Computed values

palmierite-type Ba3Nb2O8, niobium-site indium, substituted fraction x = 1/4 by HISS → calculated widest gap near the Fermi level 2.812 eV, calculated gap between filled and empty levels 1.083 eV, net spin moment of the cell 2 μB, largest spin moment on one atom 0.651 μB
SrMgCu2Ga2 (11-20) surface (space group P-3m1), d_slab = 6.4 Å by DFT-r2SCAN → mean distance to the nearest neighbour 2.627 Å, distance between the film's outermost nuclei 4.425 Å, shortest distance between two atoms 2.425 Å
MgZr2Al (space group P4/mmm) by HSE12s → density of states within about 0.4 eV of the Fermi level 0.660 states/eV per atom
ZrSbSe (space group Immm) by DFT-PBEsol → lowest optical phonon at the zone centre (negative if imaginary) 81.64 cm⁻¹